Simulation summary

Crystal & Case & Method & Remark & Result \\
\hline
clean GaN(112̄0) surface & reaction PH3(g) → PH2* + H* (dissociative adsorption; PH2 goes to the Ga atom and H to the N atom) at two bonded surface atoms (bare Ga and bare N), simulation cell of area 1.14 nm² & RPBE//r2SCAN+rVV10 & r2SCAN+rVV10 missed its lab check on barriers & activation energy from the adsorbed state 1.07 eV; E_TS relative to the separated reactants 0.72 eV; activation energy of the backward reaction 1.70 eV \\
α-cristobalite SiO₂(101) at a hydroxyl coverage of 4.9 nm⁻² (one OH per silanol Si) & reaction O-AlMeCl* + H2O2 → O-AlCl(OMe)* + H2O (oxidant's insertion; following O-H* + AlMe2Cl → O-AlMeCl* + CH4; the grafted Al is bonded to one O and one OH of the surface), simulation cell of area 1.63 nm² & rev-vdW-DF2//r2SCAN+rVV10 & not checked against measurements; a higher saddle may lie on the way & activation energy from the adsorbed state 1.07 eV; E_TS relative to the separated reactants 0.21 eV; transition-state energy relative to the adsorbed products 4.36 eV \\
Si(110) surface with all other surface sites capped by H & reaction F* + H* → HF(g) (recombinative desorption) at two top atoms that face each other across a trough (Si-F and Ge-H), surface supercell of 1.25 nm² & HSE06-D3(BJ)//r2SCAN+rVV10 with a CCSD(T) cluster correction & r2SCAN+rVV10 missed its lab check on barriers; the saddle may be that of another motion & energy barrier 3.00 eV; barrier for the back reaction of the adsorbed products 0.00 eV \\
amorphous Si₂N₂O terminated with 1.7 NH₂, 3.4 OH and 3.4 NH groups per nm² & etch step (*NH)2(*O)SiF + HF(g) → (*NH)(*O)SiF2 + *NH2 (HF breaking the Si-N back bond), 1.18 nm² cell, at the silicon atom that initially has bonds of 1.59 Å to fluorine, 1.64 Å to oxygen and 1.69 and 1.71 Å to nitrogen and loses the 1.71 Å bond & RPBE//r2SCAN+rVV10 & r2SCAN+rVV10 missed its lab check on barriers; a higher saddle may lie on the way; its edge-sharing tetrahedra may be unusually reactive; one patch of a glass that a learned potential made; one site of one small amorphous model; the surface is metastable, as it has a lower form & activation energy from the adsorbed state 1.24 eV \\
otherwise clean InAs(110) & reaction PH3(g) + CH3* → PH2* + CH4(g) (exchange with a surface group; the molecule's H atom bonds to the surface group's C atom, and the rest of the molecule stays on the surface) at a surface In atom, a neighbouring As bears H, 1.57 nm² cell & rev-vdW-DF2//r2SCAN+rVV10 & not checked against measurements & activation energy from the adsorbed state 1.02 eV; transition state energy with respect to the isolated reactants 0.41 eV; barrier for the back reaction of the adsorbed products 1.46 eV \\
OH/H-terminated Si(100)-(2×1), one OH and one H per dimer, with the OH groups all on one side of the row & etch step (*Si)2(*SiH)Si(OH) + HBr(g) → (*Si)2(*SiH)SiBr + H2O(g) (HBr replacing OH), cell area 1.18 nm² & ωB97M-V//r2SCAN+rVV10 with a CCSD(T) cluster correction & r2SCAN+rVV10 missed its lab check on barriers; a higher saddle may lie on the way; the saddle covers only a later part of the step; the surface is metastable, as it has a lower form & activation energy from the adsorbed state 0.49 eV \\
m-HfO₂(1̄11) fluorinated to 18.3 F per nm² & etch step *HfF4 + HF(g) → *HfF4-F + H (on 1 O) (HF splitting its H-F bond), Hf site, CN = 7, starting bonds (Å): O 1.96/1.98/2.22, F 2.01/2.05/2.14/2.34, cell 1.31 nm² & rev-vdW-DF2//r2SCAN+rVV10 & not checked against measurements; the surface is metastable, as it has a lower form & activation energy from the adsorbed state 1.30 eV; TS energy relative to separated reactants 0.68 eV; reverse barrier (from the adsorbed state) 0.38 eV \\
otherwise adsorbate-free GaAs(110) surface & reaction H* + H* → H2(g) (recombinative desorption) at two bonded surface atoms (Ga-H and Sb-H), surface supercell of 1.35 nm² & HSE06-D3(BJ)//r2SCAN+rVV10 & r2SCAN+rVV10 missed its lab check on barriers & energy barrier 1.14 eV; barrier for the back reaction of the adsorbed products 1.31 eV \\
(111) surface of germanium with every outermost atom terminated by a single hydrogen atom & etch step (*Ge)GeH3 + HF(g) + H2O(g) → *GeH + GeH3F(g) + H2O(g) (HF breaking the last Ge-Ge back bond, with H2O as the proton's relay), in-plane cell area of 1.25 nm² & RPBE//r2SCAN+rVV10 & r2SCAN+rVV10 missed its lab check on barriers & activation energy from the adsorbed state 1.62 eV; barrier height relative to the separated reactants 1.39 eV; transition-state energy relative to the adsorbed products 1.35 eV \\
otherwise adsorbate-free InN(112̄0) surface & reaction NH3(g) + C2H5* → NH2* + C2H6(g) (exchange with a surface group; the molecule's H atom bonds to the surface group's C atom, and the rest of the molecule stays on the surface) at a surface In atom, N-H at a neighbouring site, 1.40 nm² periodic surface cell & HSE06-D3(BJ)//r2SCAN+rVV10 & not checked against measurements; the barrier may be largely the molecule's release from another site & activation energy from the adsorbed state 1.85 eV; transition state energy with respect to the isolated reactants 0.20 eV; barrier for the back reaction of the adsorbed products 0.45 eV \\
β-Si₃N₄(0001) surface with 6.0 NH₂/nm² and 6.0 NH/nm² & reaction N-MoF5* + NH3 + NH3 → N-MoF4(NH2)* + NH3·HF (co-reactant's ligand exchange; following N-H* + MoF6 → N-MoF5* + HF; the grafted Mo is bonded to one N of the surface; one surface proton has also moved), surface supercell of 1.50 nm² & RPBE//r2SCAN+rVV10 & r2SCAN+rVV10 missed its lab check on barriers; the relay never takes the proton & energy barrier from a local minimum to a saddle point, largest along the path 0.86 eV \\
fluorinated wurtzite ZnO (101̄0) surface with an F coverage of 11.9 nm⁻² & ligand transfer F* + SiI(CH3)3 → I* + SiF(CH3)3, which hands I to a top Zn atom (originally bonded to 4 F and 1 O), cell area 1.34 nm² & HSE06-D3(BJ)//r2SCAN+rVV10 & r2SCAN+rVV10 missed its lab check on barriers; a higher saddle may lie on the way; the surface is metastable, as it has a lower form & activation energy from the adsorbed state 0.38 eV; TS energy relative to separated reactants -0.36 eV; E_TS − E_products(ads) 1.57 eV \\
4H-SiC(0001):H, one H atom per outermost Si & reaction Si-H* + WF6 → Si-WF5* + HF (ligand exchange on a hydrogen-ended surface), simulation cell of area 0.98 nm² & r2SCAN+rVV10 & not checked against measurements; a lower path may exist; on the hexagonally stacked one of this polytype's two terraces & activation energy from the adsorbed state 3.03 eV; E_TS relative to the separated reactants 2.81 eV; transition-state energy relative to the adsorbed products 0.50 eV; overall energy barrier including desorption (largest rise from any state to a subsequent one) 3.03 eV \\
chlorinated rutile TiO₂(110) surface with 2.6 terminal and 2.6 bridging Cl atoms per nm² & etch step *TiCl2 + HCl(g) → *TiCl2-Cl + H (on 1 O), where Cl is shared with Ti (HCl splitting its H-Cl bond), site with one Ti initially coordinated to four O (1.83, 1.84, 1.96, 2.01 Å) and two Cl (2.47, 2.50 Å), 1.15 nm² surface cell & ωB97M-V//r2SCAN+rVV10 & not checked against measurements; a higher saddle may lie on the way; includes the strain of a crowded layer; sensitive to the slab's thickness; the saddle covers only a later part of the step & activation energy from the adsorbed state 1.35 eV; TS energy relative to separated reactants 0.78 eV; highest overall barrier between any state and a later state on the energy profile 1.35 eV \\
bare TiN(100) & reaction GaMe3 → GaMe2* + Me* (dissociative adsorption), 1.16 nm² cell & r2SCAN+rVV10 & this method missed its lab check on barriers; its electronic state is in doubt; the saddle may be that of another motion & activation energy from the adsorbed state 1.38 eV; transition state energy with respect to the isolated reactants -0.19 eV; barrier for the reverse reaction 0.72 eV; energetic span δE, max(E_j − E_i) with state j after state i 1.38 eV \\
Pt(111) clean surface & reaction W(CO)6 → W(CO)5* + CO* (dissociative adsorption), surface supercell of 1.07 nm² & r2SCAN+rVV10 & this method missed its lab check on barriers; its electronic state is in doubt & activation energy from the adsorbed state 0.07 eV; transition state energy with respect to the isolated reactants -2.72 eV; barrier for the reverse reaction 1.10 eV \\
(100)-oriented LiF surface & ligand transfer F* + Htfac → tfac* + HF (tfac = trifluoroacetylacetonate), which hands tfac to a top Li atom (originally bonded to 5 F), cell area 1.18 nm² & RPBE//r2SCAN+rVV10 & r2SCAN+rVV10 missed its lab check on barriers; a higher saddle may lie on the way; a lower path may exist; the barrier may be largely the molecule's release from another site; the saddle may be that of another motion & activation energy from the adsorbed state 1.50 eV; TS energy relative to separated reactants 1.95 eV; E_TS − E_products(ads) 0.20 eV \\
hydroxylated bixbyite In₂O₃(111), OH_br density = 3.4 nm⁻² (br = bridging) & reaction OH* + NH3 → NH2* + H2O (surface group's replacement), surface supercell of 1.78 nm² & r2SCAN+rVV10 & not checked against measurements; the barrier may be largely the molecule's release from another site & activation energy from the adsorbed state 1.03 eV; transition state energy with respect to the isolated reactants -0.09 eV; barrier for the back reaction of the adsorbed products 0.40 eV; overall energy barrier including desorption (largest rise from any state to a later one) 1.43 eV \\
otherwise clean AlAs(110) & reaction H* + H* → H2(g) (recombinative desorption) at two top atoms that face each other across a trough (Al-H and As-H), 1.36 nm² cell & rev-vdW-DF2//r2SCAN+rVV10 & r2SCAN+rVV10 missed its lab check on barriers & energy barrier 0.52 eV; transition-state energy relative to the adsorbed products 0.82 eV \\
otherwise adsorbate-free InSb(110) surface & reaction C2H5* → H* + C2H4(g) (β-hydride elimination; the group's β H atom goes to a surface Sb atom that is three or more bonds from its site) at two bonded surface atoms (In-C2H5 and bare Sb), surface supercell of 1.80 nm² & HSE06-D3(BJ)//r2SCAN+rVV10 & not checked against measurements & activation energy from the start of the reaction path 1.66 eV; barrier for the back reaction of the adsorbed products 0.09 eV; overall energy barrier including desorption (largest rise from any state to a later one) 1.81 eV \\
clean GaAs(111)B-2×2 & reaction PH2C(CH3)3(g) → PHC(CH3)3* + H* (dissociative adsorption) at two atoms of one trimer (bare As and bare As), 1.66 nm² cell & rev-vdW-DF2//r2SCAN+rVV10 & r2SCAN+rVV10 missed its lab check on barriers & activation energy from the adsorbed state 2.11 eV; transition state energy with respect to the isolated reactants 1.70 eV; barrier for the reverse reaction 1.65 eV; energetic span δE, max(E_j − E_i) with state j after state i 2.11 eV \\
bare (001) surface of monoclinic ZrO₂ & etch step F2(g) → 2 F (each on 2 Zr), with the surface's Zr-O and O-O formed, and Zr-O parted (F2 breaking its F-F bond), cell area 1.07 nm² & r2SCAN+rVV10 & not checked against measurements; no saddle was found; the surface is metastable, as it has a lower form & activation energy from the initial state 0.00 eV \\
otherwise adsorbate-free AlSb(110) surface & reaction C2H5* + H* → C2H6(g) (recombinative desorption) at two bonded surface atoms (Al-C2H5 and Sb-H), surface supercell of 1.61 nm² & HSE06-D3(BJ)//r2SCAN+rVV10 & r2SCAN+rVV10 missed its lab check on barriers & energy barrier 1.21 eV; barrier for the back reaction of the adsorbed products 1.58 eV \\